At the transition-state theory on HSE06-D3(BJ)//r2SCAN+rVV10 level, the reaction B-O-H* + ZrCl4 → B-O-ZrCl3* + HCl (next cycle's ligand exchange; following O-H* + BCl3 → O-BCl2* + HCl and then O-BCl2* + H2O → O-BCl(OH)* + HCl and then O-BCl(OH)* + H2O → O-B(OH)2* + HCl; the grafted B is bonded to one O of the surface) on α-cristobalite SiO2(101) with 4.9 single silanols per nm² (1.63 nm² cell) (remark: r2SCAN+rVV10 missed its lab check on barriers; the products lie above the transition state) shows a log10 of the reaction rate per free site (s⁻¹) from the gas phase at 1 Torr and 300 °C of 4.3, a log10 of the reaction rate per free site (s⁻¹) from the gas phase at 1 Torr and 400 °C of 3.8, a base-10 logarithm of the forward reaction rate constant (s⁻¹) from the adsorbed complex at 100 °C of 3.5, a base-10 logarithm of the forward reaction rate constant (s⁻¹) from the adsorbed complex at 200 °C of 5.5, a base-10 logarithm of the forward reaction rate constant (s⁻¹) from the adsorbed complex at 300 °C of 6.7 and a base-10 logarithm of the forward reaction rate constant (s⁻¹) from the adsorbed complex at 400 °C of 7.6.